Simulation summary

r2SCAN run on CrIrSi2 (P21/c, no. 14) finished: mass density = 9.59 g cm⁻³, energy above the convex hull of competing phases = 96 meV/atom, cohesive energy (E_coh) = 5.43 eV atom⁻¹, electronic density of states at the Fermi level N(EF) = 0.33 per eV per atom
r2SCAN run on Fe3Sc5O12 (P31m, no. 157) finished: maximum magnetic moment on an individual atom = 3.70 μB, saturation magnetization = 0.00 T, energy of the lowest non-ferromagnetic order relative to the ferromagnetic state = -253 meV per magnetic atom
r2SCAN+U run on YMnInO5 (Cm) finished: mass density = 5.95 g cm⁻³, energy above the convex hull of competing phases = 100 meV/atom
r2SCAN run on Cs6BaCl8 (Fm-3m, no. 225) finished: rigidity modulus = 6 GPa, E = 15 GPa
r2SCAN+rVV10 run on ScAlZrSe5 (P-1, no. 2) finished: E_f = -1.44 eV atom⁻¹
PBEsol+DMFT at 600 K with a fixed double counting run on BaMn4O12 (Im-3m, no. 229), double counting: fixed, bands: pbesol, kelvin: 600 finished: DMFT magnetic-ion character of the band-edge states (lesser of the two edge values, 0 if there is no gap or a broad band defines it) = 0.00 %, site-averaged persistent magnetic moment μ_Mn in DMFT = 0.90 μB
diffusion Monte Carlo on cohesion (with LDA's fixed nodes, against r2SCAN) run on ordered Ba0.5Sr0.5ZrO3 (Imm2, no. 44) finished: DMC correction to the cohesive energy = -0.05 eV atom⁻¹
r2SCAN run on PtGe3 (Im-3, no. 204) finished: mass density = 8.48 g cm⁻³, energy above the convex hull of competing phases = 130 meV/atom, cohesive energy (E_coh) = 4.45 eV atom⁻¹, electronic density of states at the Fermi level N(EF) = 0.53 per eV per atom